With r²SCAN, we obtain for orthorhombic YNbRh2Sb2 (space group No. 31) (remark: signs depend on the cell's orientation) a frequency-doubling coefficient d33 of -49.9 pm/V, a frequency-doubling coefficient d31 of 27.0 pm/V and a frequency-doubling coefficient d32 of -8.88 pm/V.

Calculations on mobile holes (h⁺) in orthorhombic BaCa2PdO5 (space group No. 71) with r²SCAN + SOC (remark: The undoped crystal's own electrons and holes change the coefficient by 10 μV/K or more up to 10²⁰ per cm³ at 300 K, up to 10²¹ at 600 K and up to 10²¹ at 900 K, and the second set's often at heavier doping and lower temperature too. Those values, of which some even have their sign reversed, hang on the overlap, and on giving electrons and holes the same relaxation time. r2SCAN can close a real gap. HSE06 gives these bands a gap of 1.29 eV) yield a max. power factor/τ (T = 300 K) of 6.6 ×10¹⁰ W/(m K² s) and a max. power factor/τ (T = 600 K) of 7.1 ×10¹⁰ W/(m K² s).

Calculations on PrTeCl (space group P4/nmm) with r²SCAN+rVV10 yield a root-mean-square displacement of Pr along one axis at 0 K of 0.036 Å, a root-mean-square displacement of Te along one axis at 0 K of 0.038 Å and a root-mean-square displacement of Cl along one axis at 0 K of 0.053 Å.

With r²SCAN, we obtain for orthorhombic La3SbN2 (space group No. 59) an average phonon frequency of 192 1/cm, a θ_D (from mean phonon frequency) of 368 K, a max. phononic bandgap width of 57 1/cm, a ZPVE of 35.7 meV/atom and a constant-volume specific heat capacity at 298 K of 0.240 kJ/(kg K).

With r²SCAN + SOC, we obtain for monoclinic BaPt4As6 (space group No. 15) (remark: The undoped crystal's own electrons and holes change the coefficient by 10 μV/K or more up to 10¹⁸ per cm³ at 600 K and up to 10¹⁹ at 900 K, and the second set's often at heavier doping and lower temperature too. Those values, of which some even have their sign reversed, hang on the gap, and on giving electrons and holes the same relaxation time. r2SCAN usually makes a gap too narrow. HSE06 gives these bands a gap of 0.64 eV) an intrinsic Seebeck coefficient at 300 K of -132 μV K⁻¹, an intrinsic Seebeck coefficient at 600 K of -76 μV K⁻¹ and an intrinsic Seebeck coefficient at 900 K of -75 μV K⁻¹.

Calculations on orthorhombic barium indate (space group No. 25) with r²SCAN (remark: signs depend on the cell's orientation) yield a piezoelectric matrix element e15 (stress-charge form) of 0.32 C m⁻², a piezoelectric matrix element e24 (stress-charge form) of -0.52 C m⁻², a piezoelectric matrix element e31 (stress-charge form) of 0.24 C m⁻², a piezoelectric matrix element e32 (stress-charge form) of -0.71 C m⁻² and a piezoelectric matrix element e33 (stress-charge form) of 0.33 C m⁻².

Calculations on CuGeSiP3 (space group Cm) (at 300 K) with r²SCAN yield a cubic anharmonicity of the forces at classical thermal amplitudes as a percentage of the harmonic term of 16, a 100 × τ_4ph⁻¹/τ_total⁻¹ for heat-carrying modes of 6 and a percentage of κ_lat carried by phonon coherences of 0.00.

With r²SCAN, we obtain for hexagonal SnNb3S6 (space group No. 182) a SC transition temperature (mu star = 0.10) of 0.65 K and a SC transition temperature (mu star = 0.16) of 0.00 K.